With DSH, we obtain for orthorhombic Al2InB2N5 in Imm2, #44 a theoretical minimum direct band gap of 4.273 eV.
With DFT (PBEsol), we obtain for InGaAl2N4 in I-4 (+3% biaxial strain in the (001) plane, other dimensions held) a theoretical minimum direct band gap of 1.656 eV.
With hybrid DFT (HSE06), we obtain for chalcopyrite CdSiP2 a theoretical minimum direct band gap of 2.027 eV. As measured, it has a smallest direct gap of 2.65 eV (chalcopyrite, 293 K, thermoreflectance).
Calculations on rhombohedral HfZnO3 in R3c, #161 (-0.75% uniaxial strain along [1-100]) with HISS yield a theoretical minimum direct band gap of 6.385 eV.
Calculations on BaHfV2O8 in P-3m1 with TPSSh yield a theoretical minimum direct band gap of 4.121 eV.
With HSE06+D3, we obtain for SiF4 in I-43m a theoretical minimum direct band gap of 10.85 eV.
Calculations on rhombohedral SrSe in R3m, #160 (on the lattice of SrS) with DFT (r2SCAN) yield a theoretical minimum direct band gap of 3.122 eV. In the lab, unstrained SrSe (phase not stated) shows a smallest direct gap of 4.47 eV (2 K, at X).
Calculations on rhombohedral Y2MgSiO6 in R-3, #148 with r²SCAN50+SOC yield a theoretical minimum direct band gap of 10.49 eV.